DFT results

clean germanium (001) surface with a 2×1 reconstruction, reaction GeH4(g) → GeH3* + H* (dissociative adsorption; GeH3 goes to the Ge atom and H to the Si atom) at the two atoms of one dimer (bare Ge and bare Si), 2.56 nm² simulation cell by RPBE//r2SCAN+rVV10 (remark: r2SCAN+rVV10 missed its lab check on barriers) -> forward reaction barrier from the adsorbed state 0.34 eV, transition state energy with respect to the isolated reactants 0.51 eV, reverse barrier 1.81 eV, max(Ej − Ei) over all states i and later states j of the reaction path 0.51 eV
free-standing (100) film of 7 cation layers cut from body-centred tetragonal (P42/mnm) GaN, indices based on a 5.5 × 5.5 × 3.2 Å unit cell, bare surfaces by r2SCAN+rVV10 (remark: not checked against measurements) -> average cation Bader charge in cation layer 1 from the surface (averaged over both surfaces) 1.60 e, average cation Bader charge in cation layer 2 from the surface (averaged over both surfaces) 1.63 e, average cation Bader charge in cation layer 3 from the surface (averaged over both surfaces) 1.63 e, average cation Bader charge in cation layer 4 from the surface (averaged over both surfaces) 1.63 e
B4 ZnO, Al-vacancy pair (Al_Zn–V_Zn), charge 0, spin 1/2, about C1 symmetry, nucleus: O with 4 Zn at 1.97 to 1.99 Å, 3.0 Å from the atom with the most spin by r2SCAN on HSE06 geometries -> ¹⁷O NQCC -0.57 MHz, Voronoi spin population of the atom 0.037 electrons
reaction SiH4* → SiH3* + H* on Si-terminated tetragonal MoSi2(112) precovered with 4.0 N(CH3)2 per nm², periodic surface cell of 1.24 square nanometres by harmonic transition-state theory on RPBE//rev-vdW-DF2 (remark: the saddle has no imaginary mode on a rigid slab; the reactant is unbound in this method, so this means little) -> base-10 logarithm of the forward reaction rate constant in s⁻¹ at 200 °C -5.3, base-10 logarithm of the forward reaction rate constant in s⁻¹ at 300 °C -2.6, base-10 logarithm of the forward reaction rate constant in s⁻¹ at 400 °C -0.6
clean TiN(100) surface, RuO4 adsorbed on a full inhibitor layer of ethanethiol (bound by EtSH → C2H5S* + ½ H2; 5.0 per nm²), 1.78 nm² periodic slab model by r2SCAN+rVV10 (remark: not checked against measurements; the adsorbed precursor is ionized, so this holds only at about one per cell) -> molecular adsorption energy, E(surface + molecule) − E(surface) − E(molecule) -0.72 eV
free pair of neutral neon and silver atoms, spin-polarized (unrestricted), lowest state found by scalar-relativistic r2SCAN -> ⟨S²⟩ at 1.8 Å 0.75, ⟨S²⟩ at 2 Å 0.75, ⟨S²⟩ at 2.2 Å 0.75, ⟨S²⟩ at 2.4 Å 0.75, ⟨S²⟩ at 2.6 Å 0.75, ⟨S²⟩ at 2.8 Å 0.75
the gas-phase ion-pair formation e⁻ + BF(NH3) → B(NH3)⁺ + F⁻ + e⁻ by PBE0-D3(BJ)//ωB97X-D3(BJ) (remark: not checked against measurements) -> thermochemical threshold at 0 K 9.88 eV
low-density a-InGaZnO4 (ρ = 5.53 g/cm³), O atom (of a hydroxyl; neighbours In at 2.13 Å (which has 5 O), In at 2.16 Å (6 O); H at 0.982 Å; 0.98 Å from the defect) at interstitial H (charge -1; as a hydroxyl; nearest metals Zn at 2.3 Å, In at 2.5 Å, In at 2.6 Å, In at 3.0 Å and Ga at 3.5 Å) by HSE06 on r2SCAN geometries (remark: such values missed their lab check; a learned potential made the glass; metals trap two of the electrons, and in HSE06 such forms are almost never as stable as charge +1; includes a lasting rearrangement of the glass) -> ¹⁷O C_Q -5.47 MHz, quadrupole asymmetry parameter η 0.85
the first intermediate in the aqueous cleavage of the Ge-O bond of Ge(OH)F2-OGe(OH)3 (a cluster model of GeO2) by H2O2 (keeping its O-O bond), 3 further explicit waters, etchant at 1 mol/L, associative path; at this point: adduct by B3LYP-D4/C-PCM -> length of the Ge–O bond to the leaving group 1.770 angstrom
reaction MoCl5* + Al* → MoCl4* + AlCl* on the Mo(321) surface by rev-vdW-DF2 (remark: this method missed its lab check; the barrier may be far too high, as the path may not begin at the reactant's lowest pose) -> ΔE‡ from the separately adsorbed reactants 0.84 eV
gaseous Ge(vinyl)4, name: tetravinylgermane by ωB97M-V without VV10//ωB97X-D3(BJ) -> permanent dipole moment 0.17 D
Me-amd adlayer on Co(0001), 1.33 nm² cell, Me-amd: N,N'-dimethylacetamidinate by r2SCAN+rVV10//rev-vdW-DF2 (remark: not checked against measurements; a forced packing, past saturation; its magnetic state may differ from rev-vdW-DF2's) -> ΔEf per adsorbate at θ = 4.5 nm⁻² (ref. CH4(g), NH3(g), H2(g)) 4.46 eV